Calculated properties

Calculations on Cl7Ga2SbTe4 in P21/c, No. 14 with r²SCAN + spin-orbit coupling yield a valence spin splitting of 0.00 meV, a valence spin splitting coefficient α of 0.00 eV Å, a conduction spin splitting of 0.00 meV and a conduction spin splitting coefficient α of 0.00 eV Å. Calculations on Br6MgNaSc in P-31c, No. 163 with r²SCAN + spin-orbit coupling yield a valence spin splitting of 0.00 meV, a valence spin splitting coefficient α of 0.00 eV Å, a conduction spin splitting of 0.00 meV and a conduction spin splitting coefficient α of 0.00 eV Å. Calculations on AlInMgS4 in Imma, No. 74 with r²SCAN + spin-orbit coupling yield a valence spin splitting of 0.00 meV, a valence spin splitting coefficient α of 0.00 eV Å, a conduction spin splitting of 0.00 meV and a conduction spin splitting coefficient α of 0.00 eV Å. With r²SCAN + spin-orbit coupling, we obtain for CsNO3 in Pmmn, No. 59 a valence spin splitting of 0.00 meV, a valence spin splitting coefficient α of 0.00 eV Å, a conduction spin splitting of 0.00 meV and a conduction spin splitting coefficient α of 0.00 eV Å.